First-principles data

With all-electron r2SCAN ΔSCF on r2SCAN+rVV10 geometries, we obtain for a Br atom (bonded to Ge; one of 4 alike) of gaseous germanium tetrabromide (GeBr4) (isolated molecule) a ΔBE(Br 3d5/2) vs. Br bonded to H in HBr(g) of -0.92 eV.
Calculations on a Br atom (bonded to Hf, and to Co of the surface; one of 2 alike) of intact adsorbed HfBr4 on bare Co(0001) (coverage 1.19 per nm²) with r2SCAN ΔSCF on r2SCAN+rVV10 geometries (remark: not checked against measurements) yield a Br 3d5/2 BE shift (after adding the work function of the surface without adsorbates, reference: Br attached to Hf in HfBr₄ vapor) of -2.18 eV, a Br 3d5/2 BE shift, initial-state part (adsorbate-free surface WF added, reference: Br bonded to Hf in gas-phase HfBr₄) of 0.17 eV and a Br 3d5/2 BE shift due to final-state effects, referenced to Br bound to Hf in HfBr₄ vapor (WF of the adsorbate-free surface added to the BE) of -2.35 eV.